DFT results

* LiFeCo2 (P4/mmm, No. 123), (1 1 3) facet: r²SCAN WF 2.97 eV
* SnAs2Te4 (R-3m, No. 166): r2SCAN+rVV10 modulus of rigidity (G) 25 GPa, modulus of elasticity 60 GPa
* CeTm2O4 (Pnma): r2SCAN+U average volume per atom 13.6 Å^3/atom
* Cu6In (P3m1, No. 156): r²SCAN formation energy 0.00 eV/atom
* Li8Mn3Ti4O15 (Cm): r2SCAN+U average volume per atom 9.6 Å^3/atom
* FeMoO4 (P21212, No. 18): r2SCAN+U average volume per atom 10.8 Å^3/atom
* CrTa3N6 (Ia-3): r²SCAN theoretical density 10.01 g/cm^3, cohesive energy (E_coh) 6.77 eV/atom
* LaVAl2 (P63/mmc, No. 194): r²SCAN net spin moment 0.28 μB/atom
* Fe4Ni2Pt (Cmmm): r²SCAN maximum local moment m_max 3.04 μB, net magnetization 1.84 T, abs(P(EF)) 62 %, energy gain of the FM state over the most stable alternative spin configuration 21 meV per magnetic atom
* Tc4Os3Al (Pmma, No. 51): r²SCAN formation energy -0.11 eV/atom
* TiW2Ni (P4/mmm, No. 123): r²SCAN theoretical density 13.53 g/cm^3, energy relative to competing phases 62 meV per atom, cohesive energy (E_coh) 6.48 eV/atom, DOS at the Fermi level 0.63 per eV per atom
* CrIr2Ag (C2/m, No. 12): r²SCAN theoretical density 15.60 g/cm^3, energy relative to competing phases 111 meV per atom, cohesive energy (E_coh) 5.23 eV/atom, DOS at the Fermi level 0.44 per eV per atom